First-principles data

a free-standing (001) film of 6 cation layers cut from tetragonal (P42/nmc) HfO2, indexed on a 3.6 × 3.6 × 5.2 Å cell, at +3% biaxial strain, bare
functional: r2SCAN+rVV10
remark: not checked against measurements; it may have no barrier to the lower form; only metastable
surface energy (mean of both faces, relative to the equally strained crystal): 1.52 J/m²
energy relative to the bulk monoclinic (P21/c) phase without strain: 667.4 meV per cation
energy above the lowest structure found for this film: 75 meV per cation
magnitude of the difference between its faces' vacuum levels: 0.00 eV

a free-standing (001) film of 6 cation layers cut from monoclinic (P21/c) ZrO2, with 3 H2O taken up on each face per 27 Å² cell
functional: one-shot HSE06 on r2SCAN+rVV10 orbitals and geometries
remark: the same calculation in r2SCAN+rVV10 missed its lab check
surface energy (mean of both faces, relative to the crystal and free H2O at 0 K): -0.18 J/m²